First-principles data

compound & space group & functional & calculated minimum vertical gap between the valence and conduction bands [eV] \\
\hline
Sb2SiS5 & P21/c & r²SCAN+rVV10 & 1.95 \\